Simulation summary

r2SCAN+U shifted to the HSE06 gap predicts that PdCrSbO₆ [P4₂nm] has a n(0) of 2.48, an optical dielectric constant of 6.14, a refractive index at a wavelength of 589 nm of 2.68, a zero-frequency electronic birefringence Δn(0) of 0.188, a birefringence value (Δn) at λ = 589 nm of 0.185 and an absorption threshold for vertical transitions at α = 1 μm⁻¹ of 2.53 eV.